Calculated properties

[hybrid DFT (HSE06)] Er2Ni2Sn (Immm) (remark: not the ground state): magnetic moment per atom = 1.27 μ_B/atom
[DFT (PBEsol)] Ti8PbGe3 (Imm2): formation energy from the elements = -0.48 eV/atom
[SOGGA] Ga2AlBN4 (P-42m), +0.75% biaxial strain in the (001) plane: mean atomic volume = 9.6 Å³ per atom
[SevenNet-0 (machine-learned potential)] AgMgBO3 (P-1): formation energy from the elements = -1.97 eV/atom